First-principles data

When a Ti atom (bonded to 1 C at 1.88 Å and 5 N at 2.10 to 2.44 Å; bonded to the added C; 0.3 Å outside the electrode's outer plane) at C on O's site (2.2 Å into the monoclinic HfO2(010) from the electrode's outer plane) in a stack of O-enriched TiN(001)/monoclinic HfO2(010)/TiN(001) heterostructure (O excess of 3.7 nm⁻²) is calculated with r2SCAN ΔSCF (remark: atoms' shifts narrowly missed their lab check; one small model of the interface), the Ti 2p core-level shift (CLS) referenced to the same atom in the defect-free cell is -0.43 eV. When Zr on Ti's site in rutile TiO2 (P42/mnm) (charge 0, atom: Ti with 6 O at 1.92 to 1.99 Å, 3.0 Å from the defect) is calculated with PBEsol ΔSCF on r2SCAN geometries (remark: such values missed their lab check, which had only other elements), the Ti 2p BE shift vs. pristine crystal is -0.09 eV. When a Ti atom (bonded to 1 O at 1.85 Å and 5 N at 2.11 to 2.34 Å; 2.0 Å from the defect's centre; in the electrode's outer plane) at an O vacancy (2.0 Å into the monoclinic ZrO2(010) from the electrode's outer plane) in a stack of O-enriched TiN(001)/monoclinic ZrO2(010)/TiN(001) heterostructure (O excess of 5.5 nm⁻²) is calculated with PBEsol ΔSCF on r2SCAN geometries (remark: atoms' shifts narrowly missed their lab check; one small model of the interface; includes a wider rearrangement of the stack; atoms move off their sites; the defect has rebonded away from its first site), the Ti 2p core-level shift (CLS) referenced to the same atom in the defect-free cell is 0.01 eV, the Ti 2p chemical shift due to initial-state effects, relative to the same atom in the defect-free system is -0.08 eV and the screening part of the defect-induced Ti 2p core-level shift (same atom, with vs. without the defect) is 0.09 eV. We ran r2SCAN ΔSCF on a fluorine substitutional on oxygen (F_O) in tetragonal strontium titanate (I4/mcm, No. 140) (charge +1, on the O site with 2 Ti at 1.96 Å and 4 Sr at 2.67 to 2.85 Å, atom: Ti with 5 O at 1.81 to 1.98 Å and 1 F at 2.11 Å, 2.1 Å from the defect) (remark: such values missed their lab check, which had only other elements) and found that its Ti 2p BE shift vs. pristine crystal is -0.03 eV, its initial-state term of ΔE_B(Ti 2p) (defective minus perfect crystal) is -0.11 eV and its final-state relaxation contribution to the Ti 2p BE shift from the perfect-lattice value is 0.08 eV.